Simulation summary

[DFT (PBEsol)] Ba3ZrTi2O9 [Pmm2], -2% uniaxial strain along [001]: calculated minimum vertical band gap = 2.406 eV
[DFT (r2SCAN)] M-type lutetium orthotantalate [C2/c]: ΔE (vs. P2/c phase) = 3.64 meV atom⁻¹
[DFT (LDA)] Ge1 Si1 [P-6m2], +2% uniaxial strain along [11-20] (remark: doubtful: the gap is so narrow that the bands may be crossed or inverted): calculated minimum vertical band gap = 0.199 eV
[DFT (PBEsol)] Co2 Ge1 Ni2 Pb1 [P3m1], at 10 GPa: cell volume per atom = 12.2 Å³ per atom
[SCAN] Cs2SeBr6 (cesium hexabromoselenate(IV)) [Fm-3m]: calculated band gap Eg = 2.09 eV
[rev-vdW-DF2] Hf1 S4 V1 [P-3m1], -3.6% biaxial strain in the (0001) plane (remark: doubtful): net magnetic moment μ = 0.13 μ_B/atom
[MACE-MPA-0 (machine-learned potential)] Hf1 O8 Ti1 V2 [Cmm2], -1.2% uniaxial strain along [100]: cell volume per atom = 11.0 Å³ per atom
[DFT (r2SCAN)] PtS2 (platinum disulphide), freestanding sheet (remark: without LO-TO splitting): highest phonon wavenumber at q = 0 (without LO–TO splitting) = 339 cm⁻¹
[AM05] Ga3InN4 [I4/mmm] (remark: doubtful): D(E) averaged from about 0.2 eV below to about 0.2 eV above EF = 0.029 states/eV per atom
[DFT (PBE)] antifluorite dirubidium sulfide (remark: without LO-TO splitting): highest phonon wavenumber at q = 0 (without LO–TO splitting) = 135 cm⁻¹
[MACE-MPA-0 (machine-learned potential)] O8 Ti3 V1 [P-4m2], +1.5% uniaxial strain along [001]: cell volume per atom = 11.8 Å³ per atom
[DFT (PBEsol)] SnSi2Ge3 [I-4m2], -0.75% biaxial strain in the (001) plane: cell parameter a = 4.014 Å, lattice constant c = 17.30 Å, crystallographic density Dx = 4.679 g/cm^3, average nearest-neighbor distance = 2.443 Å, shortest center-to-vertex distance in the Si coordination polyhedron = 2.412 Å, largest Si–ligand distance in the first coordination shell = 2.423 Å